Relaxed structures from a DFT study of Si on Hf's site near the interface of amorphous HfO2 on amorphous In3GaZn2O8

They can include metastable forms and reference structures, such as a clean host or a free molecule. Learned potentials proposed many of the starting structures, and made any amorphous part.

A periodic cell (Ga20Hf79In60O320SiZn40, charge +2), relaxed in HSE06:
520
Lattice="11 11 0 -11 11 0 0 0 26.6804" pbc="T T T"
O 4.355 5.792 0.299
In 1.726 9.244 0.274
In 1.723 20.257 0.271
O 4.381 16.798 0.351
O -5.927 11.024 0.505
O 5.062 11.028 0.524
O -7.515 8.306 0.724
O 3.494 8.295 0.702
Ga 0.828 4.083 0.751
Ga 0.821 15.086 0.758
O -0.495 5.398 0.927
In -1.372 12.829 0.948
O -0.496 16.409 0.914
In -1.367 1.832 0.959
O 0.417 7.783 1.119
Zn -5.91 12.879 1.096
Zn 5.082 12.883 1.119
O 0.406 18.795 1.105
O -3.959 5.311 1.443
Zn -4.094 7.398 1.439
Zn 6.897 7.387 1.407
O -3.952 16.303 1.395
O -3.569 9.703 1.48
O 7.426 9.691 1.47
O -2.151 18.364 1.538
O -2.142 7.365 1.582
In -1.386 9.403 1.793
In -1.391 20.412 1.791
O 0.61 2.596 1.918
O 0.705 10.212 1.903
In 1.906 11.942 1.937
In -9.089 11.95 1.922
O 0.609 13.593 1.915
O 0.698 21.224 1.896
O 1.951 5.076 1.95
In -6.143 9.531 1.956
In 4.865 9.526 1.962
O 1.94 16.081 1.962
In 3.666 6.534 2.083
In 3.663 17.544 2.115
Zn 7.223 11.416 2.342
In -2.098 16.275 2.347
In -2.096 5.267 2.366
Ga 0.739 6.461 2.407
Zn -3.778 11.409 2.368
O -7.423 13.15 2.433
O 3.566 13.153 2.441
Zn -5.057 15.134 2.413
Ga 0.733 17.476 2.397
O -1.754 11.418 2.476
O 9.238 11.419 2.493
O -4.539 13.287 2.501
O 6.445 13.286 2.541
Zn 5.941 15.136 2.45
O 5.388 7.628 2.746
O -1.824 3.206 2.783
O -5.621 7.64 2.772
O -1.815 14.215 2.764
O -7.892 10.419 2.919
O 3.121 10.409 2.922
Zn 3.03 3.828 3.241
O 2.129 7.364 3.262
Zn 3.024 14.83 3.256
O 2.114 18.378 3.263
O 4.616 5.043 3.417
O 4.606 16.045 3.447
O -5.254 10.704 3.571
O 5.772 10.699 3.573
O -0.514 16.998 3.647
O -0.501 5.978 3.66
In 1.532 9.253 3.691
In 1.525 20.268 3.701
Zn 4.216 11.849 3.847
O -0.745 9.091 3.888
Zn -6.811 11.851 3.863
O -0.753 20.106 3.884
In 0.01 3.337 4.009
Zn -3.22 13.461 3.959
Zn 7.77 13.454 4.001
In 0.015 14.318 3.997
O -3.108 16.619 4.233
O 0.653 1.268 4.337
O -3.105 5.614 4.26
O 0.661 12.247 4.307
In -1.074 11.104 4.515
In 9.932 11.115 4.544
In 5.76 6.576 4.647
O 1.863 3.984 4.737
In -5.25 6.571 4.671
In -1.782 7.383 4.661
O 1.85 14.982 4.748
In -1.773 18.393 4.663
O -3.738 8.088 4.868
O 7.273 8.09 4.875
O -3.008 11.672 4.908
O 8.003 11.681 4.965
In -4.404 9.915 5.326
In 6.645 9.932 5.341
O 3.459 12.271 5.521
O -1.194 3.679 5.642
O -7.532 12.258 5.551
O -1.208 14.638 5.625
O 3.821 6.895 5.665
O -3.943 14.087 5.674
O 7.066 14.09 5.727
O 3.802 17.876 5.701
O -9.172 9.292 5.758
O 1.842 9.318 5.752
Ga -2.915 15.645 5.843
Ga -2.914 4.651 5.879
In 2.606 5.24 6.201
In 1.524 11.991 6.238
In 2.596 16.214 6.233
O 4.758 9.669 6.345
In -9.472 12.047 6.271
O -4.684 16.505 6.338
O -4.69 5.522 6.369
O -6.272 9.649 6.379
Ga -7.689 8.432 6.544
Ga 3.344 8.451 6.514
O -0.375 10.964 6.524
O -1.119 7.852 6.558
O 10.645 10.973 6.561
O -1.105 18.875 6.557
Ga 4.278 11.369 6.907
In -3.377 12.41 6.906
Zn -5.498 14.563 6.868
Zn 5.507 14.591 6.929
Zn 0.287 9.102 6.964
Ga -6.743 11.35 6.965
In 7.631 12.416 6.989
Zn 0.31 20.116 7.011
O 7.489 10.341 7.222
O -3.551 10.351 7.18
O -5.428 12.542 7.405
O 5.566 12.542 7.418
O 3.835 4.239 7.484
O -2.199 5.242 7.505
O 1.026 5.464 7.47
O 3.822 15.248 7.544
O -2.191 16.243 7.462
O 1.008 16.417 7.501
In -0.43 14.882 7.641
In -0.406 3.923 7.656
O 0.861 2.191 7.93
O 2.777 11.197 7.935
O 0.853 13.148 7.909
Ga -1.841 17.972 7.927
Ga -1.868 6.982 7.953
O -8.274 11.215 7.956
O -1.88 2.284 8.069
O -1.927 13.246 8.064
Zn -4.73 6.069 8.182
O 2.806 8.055 8.238
Zn -4.67 17.012 8.154
O 2.719 19.057 8.266
In -0.702 11.527 8.563
In 10.33 11.549 8.589
O -3.481 7.525 8.741
O -4.682 15.045 8.817
O 6.295 15.105 8.836
O -3.452 18.488 8.759
O 0.461 9.704 8.859
O 0.429 20.686 8.925
Zn 1.473 6.65 8.966
Zn 1.465 17.61 9.005
In -3.967 9.627 9.051
In 7.117 9.584 9.091
Zn 2.232 12.799 9.234
O -0.584 6.995 9.29
O -0.584 17.943 9.285
Zn -5.561 12.318 9.417
Zn 5.445 12.293 9.435
Zn -8.888 12.861 9.386
In 4.279 4.399 9.533
O -5.915 10.386 9.547
In -8.421 9.735 9.56
In 2.562 9.687 9.55
In 4.267 15.454 9.607
In -2.96 3.438 9.704
O -1.973 10.014 9.71
O 5.228 10.331 9.65
O 7.312 12.36 9.691
O -0.926 4.219 9.792
O 5.224 6.392 9.8
O -3.706 12.272 9.795
In -2.985 14.295 9.754
O -0.965 15.137 9.781
O -5.794 6.434 9.851
O 9.017 9.998 9.885
O -7.036 13.39 9.907
O 3.979 13.414 9.886
O 2.644 5.577 10.26
Ga -0.521 8.762 10.251
Ga -0.503 19.702 10.331
O 2.598 16.611 10.352
O -0.564 1.144 10.543
O -0.565 12.109 10.538
O 1.372 7.997 10.717
O 2.313 11.411 10.688
Ga -1.28 16.804 10.688
Ga -1.187 5.877 10.78
O -8.777 11.382 10.783
O 1.218 18.977 10.906
In -4.02 7.061 10.96
In -4.069 17.928 10.953
O -2.993 5.282 11.14
In 3.72 7.127 11.131
O -3.051 16.15 11.132
O 1.659 2.918 11.198
O -4.269 9.108 11.188
In 8.487 11.707 11.23
In 3.708 18.158 11.227
O -1.829 7.638 11.322
In -2.484 11.498 11.253
O -1.848 18.522 11.329
O 6.794 8.972 11.358
O -7.387 9.145 11.419
O 1.697 13.958 11.37
O 3.639 9.109 11.476
Ga -5.807 10.1 11.512
In -0.363 2.989 11.586
Ga 5.242 10.063 11.578
In -0.335 13.909 11.568
O -2.455 2.769 11.738
Zn 0.799 11.304 11.844
O -2.41 13.631 11.845
Zn -10.332 11.229 11.917
In -7.496 12.827 11.941
In 3.53 12.859 11.914
In 2.045 4.712 12.142
O -0.204 9.634 12.06
O -6.948 14.976 12.142
O 4.096 15.033 12.109
O -0.304 16.12 12.138
O -0.113 5.215 12.172
O -5.586 11.852 12.249
O 5.399 11.866 12.233
In 2.101 15.751 12.302
O -0.367 20.551 12.302
O -5.544 6.745 12.537
O 5.373 6.677 12.534
In 1.286 8.267 12.795
In 8.634 8.943 12.763
Zn -2.92 4.236 12.894
Zn -2.97 15.122 12.9
In 1.031 19.078 13
In -1.886 8.738 13.091
O -2.819 10.721 13.121
O 7.994 10.924 13.052
O -0.237 1.456 13.166
O 2.571 6.541 13.178
O -0.01 12.444 13.227
Ga 5.065 16.078 13.228
O 2.693 17.629 13.191
Ga 4.979 5.021 13.278
O 2.649 11.79 13.507
O -5.853 9.806 13.649
O 5.274 9.783 13.606
O -8.432 11.921 13.588
O 6.453 15.089 13.825
Si -0.271 16.28 13.811
O -0.321 7.454 13.868
O -4.543 15.158 13.889
O 1.189 3.862 13.957
Zn 5.847 7.944 14.007
Zn -5.173 8.016 14.023
O 1.01 15.348 14.074
O -0.222 17.846 14.147
O -3.264 18.716 14.084
O -3.296 7.787 14.163
Hf -4.724 11.407 14.234
Hf 6.261 11.471 14.222
Zn -7.706 10.227 14.308
Zn 3.479 10.189 14.331
O -1.796 4.585 14.425
Hf -0.028 5.536 14.362
O -1.65 15.616 14.428
Zn -1.38 11.672 14.464
O 2.244 8.709 14.632
Hf 1.115 1.94 14.703
Zn 9.656 11.692 14.713
O 2.071 19.661 14.764
Hf 1.255 12.329 14.916
O 4.353 16.279 14.937
O 4.292 5.263 14.99
O -5.765 12.955 15.136
O 5.185 13.01 15.105
Hf 3.109 6.939 15.325
O 0.24 10.608 15.35
O -10.59 10.945 15.408
O -3.032 11.618 15.41
Hf 3.097 17.863 15.401
O 7.919 11.406 15.492
Zn -2.705 6.766 15.62
Zn -2.78 17.736 15.601
O -0.642 2.397 15.671
O -6.19 7.911 15.705
O 4.838 7.974 15.678
O -0.473 13.2 15.661
O 1.474 5.875 15.828
Hf 5.813 14.951 15.782
Hf -5.177 14.959 15.856
O 5.485 10.732 16.031
O -5.241 10.71 16.134
O 2.751 10.952 16.125
O 2.467 13.462 16.072
O -1.002 5.96 16.248
O -7.922 10.703 16.249
O -8.587 13.341 16.231
Hf -1.746 3.884 16.445
O -4.055 5.493 16.408
O 7.473 13.856 16.415
O -3.439 13.982 16.43
Hf -1.504 14.681 16.375
O -4.257 16.639 16.43
O 1.976 16.597 16.475
Hf -9.658 9.752 16.682
Hf 1.276 9.597 16.759
Hf -6.72 12.205 16.82
Hf 4.206 12.29 16.786
O -1.444 16.868 16.909
O 7.586 8.078 17.031
O -3.394 7.968 17.103
O 2.408 7.861 17.236
Hf -5.239 8.936 17.206
Hf 5.745 9.049 17.165
Hf -3.224 12.031 17.334
O -6.442 14.444 17.343
O 4.537 14.524 17.309
O -0.282 8.285 17.433
Hf 7.786 12.031 17.391
O 2.495 18.934 17.388
O -0.199 19.283 17.357
O 0.141 4.13 17.586
Hf 0.586 6.378 17.642
O 0.172 15.13 17.581
O 9.458 10.74 17.697
O -1.588 10.792 17.724
Hf 2.131 14.574 17.7
Hf 2.046 3.336 17.9
O -2.157 16.077 17.903
Hf 0.868 17.562 17.895
O -2.349 4.704 18.228
O 5.867 12.349 18.219
O -1.741 13.27 18.193
O -1.74 2.139 18.27
O -5.076 12.325 18.25
Hf -4.088 17.241 18.349
Hf -1.953 19.854 18.299
Hf -3.909 6.049 18.374
O 5.273 7.499 18.442
Hf -2.025 8.879 18.404
O -5.704 7.41 18.479
O -6.518 9.932 18.543
O 4.399 9.985 18.466
O -3.823 10.071 18.512
O 7.151 10.14 18.473
O -9.721 10.71 18.485
O 1.238 10.69 18.457
O 3.304 12.993 18.603
O 2.159 5.221 18.7
O -7.643 12.877 18.664
O 2.218 16.135 19.005
O 0.91 2.179 19.137
O 0.908 13.23 19.072
Hf -0.499 0.603 19.243
Hf -0.506 11.665 19.216
O -4.93 15.78 19.21
O 5.99 15.802 19.322
Hf -7.37 8.184 19.43
Hf -5.774 14.005 19.428
Hf 5.169 14.03 19.426
Hf -0.925 3.723 19.455
O -0.311 5.906 19.518
O -2.651 7.229 19.522
Hf 3.577 8.261 19.454
Hf -0.754 14.741 19.459
O -2.67 18.261 19.47
O -0.265 16.883 19.564
O 1.489 18.696 19.747
O 1.514 7.794 19.784
O -0.997 9.546 20.018
Hf -5.1 10.729 20.047
Hf 5.867 10.795 20.016
O -0.973 20.505 19.975
Hf -8.501 11.69 20.093
Hf 2.451 11.806 20.06
O 6.779 13.374 20.444
O -4.173 13.44 20.46
O -2.337 15.545 20.496
Hf 1.542 5.833 20.636
O 3.647 6.612 20.638
O -1.158 1.981 20.715
O -2.29 4.518 20.748
O -8.301 9.722 20.744
O 2.683 9.821 20.748
O -6.48 12.076 20.712
O 4.452 12.118 20.674
O -1.178 13.023 20.674
Hf 1.544 16.796 20.803
O 3.618 17.672 20.8
O -5.918 9.085 20.928
O 5.027 9.112 20.863
O 0.5 4.039 21.045
O -10.362 11.213 21.014
O 0.604 11.264 20.989
O -6.694 14.736 21.112
Hf -1.709 17.352 21.102
Hf -1.693 6.365 21.174
Hf 0.694 9.145 21.205
O 4.332 14.738 21.188
O 0.438 15.027 21.15
Hf 0.684 20.106 21.217
O 7.281 10.64 21.368
O -3.661 10.667 21.383
O -8.684 12.955 21.712
O 2.262 12.991 21.73
O 0.119 7.016 21.884
Hf -3.444 14.507 21.916
Hf 7.443 14.454 21.934
O 0.091 18.011 21.912
Hf 0.34 2.187 22.08
O -2.965 7.635 22.102
Hf 0.259 13.147 22.139
O -2.936 18.628 22.083
Hf 4.406 5.528 22.223
O -4.568 16.22 22.323
Hf 4.431 16.524 22.3
O -4.556 5.214 22.399
O 2.276 5.676 22.525
Hf -7.096 9.151 22.611
Hf 3.898 9.188 22.607
Hf -6.825 13.181 22.64
Hf -2.78 9.543 22.668
Hf 8.202 9.547 22.657
Hf 4.119 13.19 22.67
O 2.28 16.641 22.658
O 1.973 8.598 22.82
O -0.764 9.424 22.808
O 1.96 19.584 22.829
O -0.778 20.441 22.786
O -2.134 16.31 22.965
O -2.09 5.439 23.092
O -6.803 11.059 23.107
O 4.207 11.082 23.107
O 4.826 7.41 23.233
O -4.762 13.391 23.183
O 6.176 13.36 23.228
O -2.041 13.616 23.218
O -2.148 2.666 23.253
O -6.17 7.406 23.312
O 4.062 4.072 23.615
O 0.601 0.706 23.72
O 0.594 11.694 23.735
O 4.057 15.067 23.683
O 0.411 3.271 23.818
Hf -3.71 6.608 23.818
Hf 1.35 6.895 23.822
Hf -3.725 17.591 23.759
O 0.445 14.269 23.853
Hf 1.366 17.918 23.895
O 7.291 8.654 24.247
O -2.365 10.932 24.237
O 8.617 10.943 24.228
O -3.69 8.667 24.282
Hf -1.273 15.246 24.536
Hf -1.293 4.244 24.55
Hf -3.444 12.713 24.618
O 3.199 12.84 24.571
O -7.776 12.863 24.552
Hf -0.484 10.26 24.713
Hf 7.529 12.729 24.66
Hf -0.493 21.282 24.689
O -7.24 9.229 24.848
O 3.776 9.229 24.827
O -0.046 5.929 24.925
O -4.856 11.229 24.91
O 6.139 11.215 24.932
O -0.057 16.929 24.915
O -5.23 5.824 25.006
O 5.774 5.826 24.965
O 2.832 6.334 25.018
O 2.816 17.358 25.118
O 0.602 8.525 25.244
O 0.589 19.54 25.245
Hf 1.171 1.925 25.261
Hf -6.863 11.149 25.252
Hf 4.135 11.144 25.269
Hf 1.173 12.923 25.279
O -2.975 14.53 25.402
O -2.545 17.228 25.399
O -2.966 3.523 25.483
O -2.571 6.242 25.5
Hf 3.846 4.353 25.587
Hf -6.48 7.426 25.607
Hf 4.514 7.414 25.573
Hf 3.854 15.367 25.648
Hf -3.703 9.94 26.089
Hf 7.297 9.923 26.078
O -0.143 0.589 26.193
O -0.407 3.135 26.21
O -1.697 9.17 26.227
O -0.141 11.587 26.208
O -0.426 14.145 26.212
O -1.705 20.17 26.206
O 2.159 3.539 26.268
Zn -4.231 4.707 26.317
O 2.163 14.528 26.297
Zn -4.246 15.683 26.275
Hf -0.964 7.12 26.376
O -5.741 14.211 26.406
O 5.267 14.203 26.426
Hf -0.982 18.132 26.364
O 6.065 8.314 26.544
O -8.61 11.319 26.5
O 2.391 11.297 26.514
O -4.936 8.329 26.576
O -3.037 11.996 26.586
O 7.964 11.98 26.61
